Calculated properties

compound; symmetry; functional; result
tetragonal ordered CaMg0.5Zn0.5; P4/mmm; r2SCAN; "average Bader charge of Ca 1.24 e; average Bader charge of Mg -0.92 e; average Bader charge of Zn -1.56 e"
orthorhombic CsBeScTe3; Cmcm; r2SCAN+rVV10; "average Bader charge of Cs 0.78 e; average Bader charge of Be 1.53 e; average Bader charge of Sc 1.71 e; average Bader charge of Te -1.34 e"